Simulation summary

formula & system & functional & remark & result \\
\hline
polar orthorhombic (Pca21) ZrO2 with Nd on 6.25% of the cation sites and compensating vacancies on 1.56% of the O sites & clamped to the polar phase's (111) plane at 0% biaxial strain, in its own lowest orientation, one quasi-random Zr30Nd2O63 cell & r²SCAN & not checked against measurements & total energy relative to the ferroelectric orthorhombic (Pca2_1) film 0.0 meV per formula unit \\
Co(CH$_{2}$CHCH$_{2}$)(CO)$_{3}$* → Co(CH$_{2}$CHCH$_{2}$)(CO)$_{2}$* + CO* over CoSi(100) terminated by Co and Si, H precoverage 15.4 nm⁻² & periodic surface cell of 1.56 square nanometres & RPBE//rev-vdW-DF2 & an adsorbed state may be short-lived; the reactant is unbound in this method, so this means little & E$_{a}$ from the adsorbed reactant 0.10 eV \\